Simulation summary

We ran r2SCAN meta-GGA on the (100) EuTiO$_3$ surface (I4/mcm) and found that its adsorption energy of whole NH3 in r2SCAN is -1.06 eV. We ran r2SCAN meta-GGA on the (110) BaCdO surface (P4/nmm) and found that its adsorption energy of whole NH3 in r2SCAN is -0.52 eV. When the (110) LuCo$_2$Sn surface (Fm$\bar{3}$m) is calculated with r2SCAN meta-GGA, the adsorption energy of whole NH3 in r2SCAN is -1.07 eV. When the (110) surface of Ca2CrN3 (P-1) is calculated with r2SCAN meta-GGA, the adsorption energy of whole NH3 in r2SCAN is -0.96 eV. We ran r2SCAN meta-GGA on the (101) TiNi$_{14}$Si surface (P4/mmm) and found that its adsorption energy of whole NH3 in r2SCAN is -1.30 eV. We ran r2SCAN meta-GGA on the (10-10) surface of Sc4AsSe3 (P-3m1) and found that its adsorption energy of whole NH3 in r2SCAN is -1.12 eV. We ran r2SCAN meta-GGA on the (001) CaMnSi surface (P4/nmm) and found that its adsorption energy of whole NH3 in r2SCAN is -0.70 eV. We ran r2SCAN meta-GGA on a (010)-oriented HoNi4In surface (Cmmm, #65) and found that its adsorption energy of whole NH3 in r2SCAN is -0.75 eV. We ran r2SCAN meta-GGA on the (11$\bar{2}$0) GaAl$_2$Ge$_2$As$_3$ surface (R3m) and found that its adsorption energy of whole NH3 in r2SCAN is -1.69 eV. When the (100) wurtzite-derived ZnTiN$_2$ surface is calculated with r2SCAN meta-GGA, the adsorption energy of whole NH3 in r2SCAN is -1.70 eV. We ran r2SCAN meta-GGA on the (111) La$_2$CoCuGe$_2$N$_2$ surface (P$\bar{4}$m2) and found that its adsorption energy of whole NH3 in r2SCAN is -0.82 eV. When the (011) Nb$_2$Mn$_4$Si$_5$ surface (Ibam) is calculated with r2SCAN meta-GGA, the adsorption energy of whole NH3 in r2SCAN is -1.37 eV. We ran r2SCAN meta-GGA on the (01-13) surface of Ba3Cu4P2 (P-3m1) and found that its adsorption energy of whole NH3 in r2SCAN is -0.71 eV. We ran r2SCAN meta-GGA on the (0001) surface of Ce3Co11B4 (P6/mmm) and found that its adsorption energy of whole NH3 in r2SCAN is -0.78 eV. We ran r2SCAN meta-GGA on the (101) HfMnSi surface (Pnma) and found that its adsorption energy of whole NH3 in r2SCAN is -1.43 eV. When the (001) Sr$_5$In$_3$ surface (I4/mcm) is calculated with r2SCAN meta-GGA, the adsorption energy of whole NH3 in r2SCAN is -0.72 eV. We ran r2SCAN meta-GGA on the (001) surface of Ba4Zn2O (P4/mmm) and found that its adsorption energy of whole NH3 in r2SCAN is -0.57 eV. We ran r2SCAN meta-GGA on the (111) LiCa$_2$Ge$_3$ surface (Fmmm) and found that its adsorption energy of whole NH3 in r2SCAN is -0.90 eV. When the (100) BaSr$_3$Ge$_2$ surface (P2$_1$/m) is calculated with r2SCAN meta-GGA, the adsorption energy of whole NH3 in r2SCAN is -0.67 eV. When the (10$\bar{1}$) Ti$_5$TaC$_6$ surface (C2/m) is calculated with r2SCAN meta-GGA, the adsorption energy of whole NH3 in r2SCAN is -0.89 eV. When the (201) surface of Sc4GeTe3 (Cmmm) is calculated with r2SCAN meta-GGA, the adsorption energy of whole NH3 in r2SCAN is -1.06 eV. We ran r2SCAN meta-GGA on the (100) ZnMnO$_2$ surface (Pna2$_1$) and found that its adsorption energy of whole NH3 in r2SCAN is -1.12 eV.